Computed values

## RbLiCdTe2 (I-4m2)
DFT-PBEsol results
effective mass of electrons: 0.15 mₑ

## Ba2Ag (I4/mmm)
r2SCAN+D4 results
average DOS within approximately ±0.2 eV of the Fermi level: 0.914 states/eV per atom
avg. Fermi velocity vF: 3.990 10⁵ m/s

## ordered Hf0.6Ti0.4S0.2Se1.8 (P3m1)
rVV10 results
remark: without LO-TO splitting
ω_max(Γ): 298 cm-1

## ordered Hf0.75Zr0.25O2 (Pm)
r2SCAN+D3(BJ) results
remark: doubtful: it includes the strain energy of another functional's geometry
mixing energy relative to HfO2 and ZrO2 in the Pnma structure: 0.358 meV atom⁻¹

## AcAg2BS4 (I222)
SevenNet-0 (machine-learned potential) results
ΔHf: -0.87 eV atom⁻¹

## ScRh2NiB (P4/mmm), biaxial ε∥ = -1.5%, (110) plane
TM results
volume: 12.7 A^3/atom

## BaScAuTe3 (P2_1/m)
DFT-PBEsol results
lowest q = 0 optical phonon frequency ν_opt (minus sign if imaginary): 22.14 cm-1

## LiThNSe (R-3m), strained +2.25% in shear between [11-20] and [1-100]
PBE0-1/3 results
lowest q = 0 optical phonon frequency ν_opt (minus sign if imaginary): 85.26 cm-1

## La2AuCu (Fm-3m)
BEEF-vdW results
remark: without LO-TO splitting
ω_max(Γ): 94 cm-1

## MgZn2S3 (I-4m2), strained +0.75% in shear between [001] and [110]
DFT (r2SCAN) results
energy relative to the unstrained structure: 0.144 meV atom⁻¹
τ: 0.305 GPa

## Li2BaCaAs2 (P-3m1)
DFT-PBEsol results
ΔHf: -1.04 eV atom⁻¹

## Cu2GaIn3 (P-4m2)
hybrid DFT (HSE06) results
average DOS within approximately ±0.2 eV of the Fermi level: 0.317 states/eV per atom

## Ti2IrSi5 (C222)
PET-OMat-S (machine-learned potential) results
GH: 68.59 GPa
aggregate Young's modulus Y (VRH): 177.6 GPa
Poisson's ratio (Voigt–Reuss–Hill average): 0.295
longitudinal wave velocity of the polycrystalline aggregate: 6.085 km s⁻¹
S-wave velocity of the polycrystalline material: 3.282 km s⁻¹
θD from the mean sound velocity: 452.9 K

## TiNbMo (Imma)
DFT-PBEsol results
ΔHf: 0.09 eV atom⁻¹

## ordered MgS0.6Se0.2Te0.2 (Imm2), under 0.5 GPa
DFT-PBEsol results
volume: 24.9 A^3/atom

## Ga2SbS4 (I4/m), (001)-plane biaxial strain: +2.4%, cell clamped out of plane
DFT-PBEsol results
remark: doubtful: a missing or small moment may come from starting with too little spin, or none
calculated bandgap energy: 0.00 eV

## SbNSe (P2_1/c)
r2SCAN+D3(BJ) results
remark: doubtful: it relaxed to a cell whose proportions differ from the given one's by over 8%
ΔHf: -0.08 eV atom⁻¹

## B3N2P (Imm2), biaxial ε∥ = +1.2%, (100) plane
SOGGA11 results
energy relative to the unstrained structure: 4.809 meV atom⁻¹
mean in-plane stress σ∥ (positive = tensile): 8.698 GPa

## ordered InAs0.8Sb0.2 (I-4m2)
DFT-PBEsol results
volume: 29.4 A^3/atom

## 4H hexagonal silver, uniaxial strain ∥ [11-20]: +2.4%
hybrid DFT (HSE06) results
remark: without LO-TO splitting
ω_max(Γ): 152 cm-1

## CsSiH2 (C2)
optB88-vdW results
volume: 26.4 A^3/atom

## TiNbMo3Al (Amm2)
DFT (r2SCAN) results
ρ_calc: 7.953 g/cm³
mean distance to the closest neighbouring atom: 2.706 Å
lattice parameter a: 3.312 Å
b lattice parameter: 4.354 Å
length of lattice vector c: 13.19 Å
average distance from the Mo site to the atoms in its nearest-neighbour shell: 2.886 Å

## MgGa2Se2STe (P1)
DFT (r2SCAN) results
effective mass of electrons: 0.23 mₑ

## Mn2PtGe (P4/mmm), uniaxial strain ∥ [100]: -1.2%
DFT (r2SCAN) results
lowest q = 0 optical phonon frequency ν_opt (minus sign if imaginary): 100.8 cm-1